Computed values

Q: What does r²SCAN give for YAlGeO5 in #55 (under biaxial strain of +3% in the (010) plane)?
A: The electron effective mass is 0.45 m_0.